DFT-HSE06 gives a neutral O vacancy (next to 2 Ge and 1 Ti) in TiGeO$_{4}$ in Cmmm, No. 65 (periodic cell with 24 atoms) a computed largest gap near E$_{F}$ of 1.157 eV and a computed E$_{gap}$ (HOMO-LUMO) of 1.157 eV. PBE+D3(BJ) predicts that a Zn atom occupying a Ga lattice site (next to 1 Ga and 3 Se) in ordered GaSe$_{0.5}$S$_{0.5}$ in P$\bar{6}$m2, No. 187 (sublattice concentration 1/16) (remark: doubtful: the moment doesn't fit the electron count, so bands are partly filled on this k-mesh) has a computed largest gap near E$_{F}$ of 0.592 eV and a computed E$_{gap}$ (HOMO-LUMO) of 0.000 eV. PBE0@PBE predicts that a neutral O vacancy (4-fold site) in Ba$_{2}$LaTaO$_{6}$ in C2/m, No. 12 (periodic cell with 30 atoms) has a computed largest gap near E$_{F}$ of 3.973 eV and a computed E$_{gap}$ (HOMO-LUMO) of 1.876 eV. DFT-HSE06 gives Sr$_{2}$TlAsI$_{2}$ in P$\bar{6}$m2, No. 187 (with +0.75% equibiaxial strain parallel to (0001) in the ordered crystal's frame) a computed largest gap near E$_{F}$ of 0.768 eV and a computed E$_{gap}$ (HOMO-LUMO) of 0.768 eV. DFT (LDA) gives a neutral Sb vacancy (next to 6 Te) in GeSb2S2Te2 in R3m (28-atom cell) a computed largest gap near E$_{F}$ of 0.424 eV and a computed E$_{gap}$ (HOMO-LUMO) of 0.000 eV. PBE0 gives In$_{3}$Ga$_{2}$AlN$_{6}$ in Cm, No. 8 a computed largest gap near E$_{F}$ of 2.480 eV and a computed E$_{gap}$ (HOMO-LUMO) of 2.480 eV. DFT-PBE gives a neutral Mg-on-Cd antisite defect in Mg$_{2}$CdZnO$_{4}$ in P4/mmm, No. 123 (periodic cell with 32 atoms) a computed largest gap near E$_{F}$ of 0.403 eV and a computed E$_{gap}$ (HOMO-LUMO) of 0.403 eV. DFT-PBE gives Bi substituting for Mo in a sheet of WMoS4 (16.7% Bi) a computed largest gap near E$_{F}$ of 0.537 eV and a computed E$_{gap}$ (HOMO-LUMO) of 0.000 eV.